Formula	Symmetry	Case	Functional	Ionization energy [eV]
(100)-oriented monoclinic KAuCl2 surface	C2/m, monoclinic	t_film = 8.1 Å	HSE06	7.34
GeP	-	2D sheet	r2SCAN	5.96
(101)-oriented tetragonal BeCu2I4 surface	I-42m, tetragonal	t_film = 21.0 Å	r2SCAN	5.39
(110)-oriented triclinic Gd3CuO6 surface	P-1, triclinic	t_film = 11.8 Å	HISS	7.10